First-principles data

Task: estimate the r²SCAN result for La31InO32Se8S16 in Cmm2.
Answer: calculated band gap 2.49 eV

Q: What does r²SCAN+rVV10 give for NbSe2 in P-62c?
A: The calculated band gap is 0.00 eV.
In the lab, NbSe2 (2H, P63/mmc) shows a band gap of 0 eV (a metal, no gap).

Task: estimate the r²SCAN result for Ca2MgPt7P3 in I-4m2.
Answer: calculated band gap 0.00 eV

Task: estimate the r²SCAN+rVV10 result for CaAlC in R-3m.
Answer: calculated band gap 0.00 eV

Task: estimate the r²SCAN result for RuNb8O9 in Pmmm (spin-unpolarized).
Answer: calculated band gap 0.00 eV

Q: What does HSE give for Ga23Ge2As11P12 in P3m1 (no spin)?
A: The calculated band gap is 0.25 eV.

Task: estimate the r²SCAN+rVV10 result for Zr2C in R-3m (spin-unpolarized).
Answer: calculated band gap 0.00 eV

Q: What does HSE give for ZnAl2P2S in P3m1?
A: The calculated band gap is 2.00 eV.

Task: estimate the HSE result for Ag2Se in Cmcm.
Answer: calculated band gap 0.00 eV
Experiment gives Ag2Se (β) a band gap of 0.07 eV.

Q: What does HSE give for Ba4AgCu3S4F4 in P4/nmm?
A: The calculated band gap is 2.14 eV.

Task: estimate the r²SCAN result for Dy5Y3Pt2Al2 in F-43m (remark: 4f levels left out).
Answer: calculated band gap 0.00 eV

Task: estimate the HSE result for BiHf17Sn6O48 in C2.
Answer: calculated band gap 1.90 eV